DFT-PBE run on GeSb2Te4, isolated sheet (remark: doubtful) finished: E_vac − E_CBM = 3.90 eV
DFT-r2SCAN run on ordered In0.5Ga0.5S0.5Se0.5, isolated sheet finished: E_vac − E_CBM = 4.52 eV
optB86b-vdW run on Bi3SbTe6, isolated sheet finished: E_vac − E_CBM = 4.64 eV
DFT-PBEsol run on ordered W0.5Mo0.5Te2, isolated sheet, uniaxial ΔL/L_0 = -1.5% along the in-plane direction orthogonal to a shortest lattice vector finished: E_vac − E_CBM = 3.62 eV
PBEsol+SOC run on GeSe, isolated sheet, biaxial in-plane strain ε = +3% finished: E_vac − E_CBM = 3.65 eV
DFT-r2SCAN run on GeBi2Se2Te2, isolated sheet (remark: doubtful) finished: E_vac − E_CBM = 4.98 eV
DFT (LDA) run on InS, isolated sheet, biaxial in-plane strain ε = +0.5% finished: E_vac − E_CBM = 4.01 eV
DFT (LDA) run on Ge2PBr, isolated sheet, biaxial in-plane strain ε = -1% finished: E_vac − E_CBM = 4.54 eV
DFT (LDA) run on PtS2, sheet finished: E_vac − E_CBM = 4.49 eV
DFT-r2SCAN run on AlCl3, sheet, -2% biaxial strain in its plane finished: E_vac − E_CBM = 1.82 eV
DFT-PBEsol run on ReNbS2Te2, isolated sheet (remark: doubtful) finished: E_vac − E_CBM = 3.62 eV
DFT-PBEsol run on RuNiCl6, isolated sheet, biaxial in-plane strain ε = +1% finished: E_vac − E_CBM = 5.90 eV
DFT (LDA) run on PbO, isolated sheet finished: E_vac − E_CBM = 2.34 eV
DFT-PBE run on ordered Ge0.5Sn0.5Se2, isolated sheet, biaxial in-plane strain ε = +1.6% finished: E_vac − E_CBM = 5.62 eV
HSE06@PBE run on Hf2Zr3S10, sheet, +2.4% biaxial strain in its plane finished: E_vac − E_CBM = 4.65 eV
DFT-PBEsol run on CrOBr, isolated sheet, fixed CrOCl cell finished: E_vac − E_CBM = 4.55 eV